{"formula": "MoO2(CH3C(O)CHC(CH2)O)(acac) adsorbed on Mo(111)", "case": "acac: acetylacetonate", "xc": "rev-vdW-DF2", "shortest bond from adsorbate Mo to surface Mo [Å]": 2.63, "shortest bond from adsorbate C to surface Mo [Å]": 2.23, "shortest bond from adsorbate O to surface Mo [Å]": 1.88, "longest C-C bond length within the adsorbate [Å]": 1.53, "longest C-O bond length within the adsorbate [Å]": 1.42, "longest Mo-O bond length within the adsorbate [Å]": 2.34}
{"formula": "MoF2 adsorbed on Mo/N-terminated β-Mo2N(001)", "xc": "rev-vdW-DF2", "shortest bond from adsorbate Mo to surface Mo [Å]": 2.30, "shortest bond from adsorbate F to surface Mo [Å]": 2.15, "Mo-F bond length within the adsorbate [Å]": 2.02}